DFT results

* Sc2HfS4 (scandium hafnium sulfide) [Cmmm], neutral hydrogen interstitial defect (H_{i}), 28-atom supercell: r2SCAN+SOC density of states within about 0.4 eV of the Fermi level 0.384 states/eV per atom
* ScZrSi [P4/nmm], (100) surface, 16.0 Å film: PBEsol surface energy 1.71 J/m2